DFT results

HSE06 predicts that CdInAsTe [R3m] has a computed minimum vertical band gap of 0.345 eV.